According to PBEsol, anti-CdI2-type ditantalum carbide has a n(589 nm) of 3.412 and a n(193 nm) of 2.178.

At the PBEsol level, body-centered cubic columbium (-1.6% (110) biaxial strain) (remark: doubtful: two programs disagree under PBEsol) shows a n(589 nm) of 2.910. In the lab, unstrained Nb (Im-3m) shows a refractive index of 3 (at 632.8 nm, ellipsometry).

According to r2SCAN, AlAu6 (R-3, rhombohedral) (10 GPa) (remark: doubtful) has a n(589 nm) of 0.900.

According to PBEsol, ZnCo2Hf2 (Immm, orthorhombic) (remark: doubtful: two programs disagree under PBEsol) has a n(589 nm) of 3.107, an optical constant k at λ = 589 nm of 3.329 and an optical constant k at λ = 193 nm of 2.071.

At the PBEsol+D3 level, BiAlSe (Pnma, orthorhombic) (remark: doubtful) shows a n(589 nm) of 4.484 and an optical constant k at λ = 589 nm of 0.839.

According to mBEEF, orthorhombic germanium(II) telluride (4 GPa) (remark: doubtful) has a n(589 nm) of 3.157 and an optical constant k at λ = 589 nm of 6.721. Measurements on GeTe (R3m) at ambient pressure find a refractive index of 6 (polycrystal, 298 K, zero-frequency limit, electronic part only).

According to PBEsol, Ag2HgSnS3Se (Pm) (remark: doubtful) has a n(589 nm) of 2.621.

At the PBEsol level, tungsten monocarbide (F-43m, cubic) shows a n(589 nm) of 3.587, a n(193 nm) of 1.501 and an optical constant k at λ = 193 nm of 2.252.

According to PBEsol, Ba2Sc2Sn2O (I4/mmm) (remark: doubtful) has a n(589 nm) of 2.768.

At the LAK level, Rh3Mn2In (P4/mmm, tetragonal) (remark: doubtful) shows a n(589 nm) of 2.881.

According to PBEsol, Tl2SrP2 (P63/mmc, hexagonal) (remark: doubtful: two programs disagree under PBEsol) has a n(589 nm) of 4.155.

According to PBEsol, FeCo5Al4 (P4/mmm) (at 5 GPa) (remark: doubtful) has a n(589 nm) of 2.808 and an optical constant k at λ = 589 nm of 3.358.